Simulation summary

When Ni3SnTe4 [R-3m, #166] is calculated with r2SCAN+rVV10, the maximum local magnetic moment is 0.29 μ_B, the net magnetization is 0.00 T, the absolute value of the spin polarization at E_F is 0.00 % and the energy gain of the FM state over the most stable alternative spin configuration is -5 meV per magnetic atom. When Al2Mo4O9 [C2/m, #12] is calculated with r2SCAN+U, the maximum local magnetic moment is 1.73 μ_B and the net magnetization is 0.00 T.